Simulation summary

Crystal & Space group & System & Functional & Remark & Result & expt. \\
\hline
magnesium yttrium hafnium oxide (MgY$_2$HfO$_6$) & R3 & - & r²SCAN0 & - & calculated band gap 7.57 eV & - \\
Pt$_3$AuInSn intermetallic & P3m1 & - & DFT (r2SCAN) & - & calculated density 16.12 g/cm3; mean NN distance 2.727 Å; a 4.600 Å; c-axis length 5.708 Å; d$_{avg}$ (Pt site to first-shell neighbours) 2.926 Å & - \\
AgNNi$_{3}$ & Pm$\bar{3}$m & -1.5% biaxial strain in the (001) plane & DFT (PBEsol) & - & DOS near E$_F$ (about ±0.2 eV) 1.021 states/eV per atom; highest spin magnetic moment among all atomic sites 0.000 Bohr magnetons; ΔE vs. the undeformed cell 5.859 meV atom⁻¹; average in-plane stress (tensile positive) -6.109 GPa & - \\
BaPtSeO$_6$ & P312 & in the BaPtTeO$_6$ lattice & DFT (PBEsol) & - & softest optical mode frequency at q = 0 (negative if unstable) 78.39 cm⁻¹; average high-frequency dielectric constant 5.030; orientationally averaged refractive index in the long-wavelength limit 2.243; n$_e$ − n$_o$ -0.566 & - \\
Lu$_3$InC$_6$N$_{12}$ & R3 & - & PET-MAD-S 1.6 (machine-learned potential) & - & aggregate shear-wave velocity V$_S$ 2.421 km s⁻¹; Debye temperature from elastic wave velocities 328.5 K & - \\
Lu$_2$BiPO$_6$ & R3m & - & r²SCAN+rVV10 & - & volume per atom 16.3 Å^3/atom & - \\
Mg3Zn2O5 & C2/m & -0.75% biaxial strain in the (010) plane & hybrid DFT (HSE06) & - & a 9.854 Å; unit-cell parameter b 3.007 Å; c-axis length 7.270 Å; calculated density 5.026 g/cm3; mean NN distance 2.092 Å; min. Mg–1NN distance 2.080 Å & - \\
ordered Cd$_{0.75}$Hg$_{0.25}$S$_{0.75}$Se$_{0.25}$ & Pm & - & hybrid DFT (HSE06) & - & a 6.870 Å; unit-cell parameter b 4.218 Å; c-axis length 7.305 Å; calculated density 5.594 g/cm3; mean NN distance 2.565 Å; β (conventional cell) 90.02 degrees & - \\
zinc tin telluride (Zn$_4$SnTe$_5$) & I4/mmm & - & DFT (r2SCAN) & - & calculated density 6.686 g/cm3; mean NN distance 2.834 Å; a 4.156 Å; c-axis length 29.29 Å; average distance from the Zn site to its 6 nearest neighbors 2.925 Å & - \\
ordered Cd$_{0.4}$Zn$_{0.6}$Se$_{0.6}$Te$_{0.4}$ & R3m & - & MACE-MPA-0+D3(BJ) (machine-learned potential) & - & softest optical mode frequency at q = 0 (negative if unstable) 18.56 cm⁻¹ & - \\
MgBeSbH & P3m1 & - & HSE12 & - & DOS near E$_F$ (about ±0.2 eV) 0.086 states/eV per atom & - \\
TiSiC$_2$ & P3m1 & - & DFT (LDA) & doubtful & electron effective mass m* 0.24 mₑ & - \\
TaNbV$_3$Al intermetallic & R3m & - & DFT (r2SCAN) & - & volume per atom 15.1 Å^3/atom & - \\
Sr3AlIn2 & P4/mmm & - & rev-vdW-DF2 & doubtful: it includes the strain energy of another functional's geometry & E$_f$ -0.36 eV atom⁻¹ & - \\
ordered AlP$_{0.25}$As$_{0.75}$ & P$\bar{4}$m2 & (001) in-plane biaxial strain of +2% & PET-MAD-S 1.6+D3(BJ) (machine-learned potential) & - & mean phonon thermal conductivity κ$_{ph}$ at a temperature of 300 K 56.98 W/(m·K); κ$_L$ (⊥ c, 300 K) 63.33 W/(m·K); lattice thermal conductivity κ$_L$ along c at 300 K 44.26 W/(m·K); κ$_l$,avg (300 K, no isotope scattering) 56.98 W/(m·K) & - \\
Cd2Fe3Si & R-3m & - & hybrid DFT (HSE06) & without LO-TO splitting & maximum zone-center phonon frequency (no LO-TO splitting) 399 cm⁻¹ & - \\
zinc blende HgTe & - & (001) in-plane biaxial strain of -1.5% & DFT (LDA) & - & softest optical mode frequency at q = 0 (negative if unstable) 117.9 cm⁻¹ & - \\
indium tin antimonide (InSnSb) & P3m1 & uniaxially strained by +0.75% along [0001] & HSEsol+SOC & - & DOS near E$_F$ (about ±0.2 eV) 0.299 states/eV per atom; average v$_F$ 10.50 10⁵ m/s; ΔE vs. the undeformed cell 0.161 meV atom⁻¹; stress along the uniaxial loading direction (positive for tension) 0.283 GPa & - \\
Cd3Zn4Se7 & R3m & - & GW (G0W0@r²SCAN) & - & calculated minimum vertical band gap 1.762 eV & - \\
B3P2N & Cmcm & - & vdW-DF3-opt1 & - & volume per atom 13.2 Å^3/atom & - \\
ordered Cd$_{0.4}$Zn$_{0.6}$Te & I$\bar{4}$m2 & - & r²SCAN+rVV10 & - & calculated band gap 1.45 eV & Cd0.4Zn0.6Te (alloy, zincblende, F-43m): optical gap = 1.7 eV (film, direct, thermally evaporated, annealed at 400 C in Ar, UV-VIS-NIR spectroscopy) \\
Hf$_2$Nb$_2$CN & Cmmm & - & r²SCAN+SOC & - & DOS near E$_F$ (about ±0.2 eV) 0.450 states/eV per atom & - \\
Hf$_3$Zn$_2$CdGa$_6$ intermetallic & C2/m & - & hybrid DFT (HSE06) & - & volume per atom 17.1 Å^3/atom & - \\
SrZn2O3 & Immm & - & DFT (PBEsol) & - & calculated band gap 1.30 eV & - \\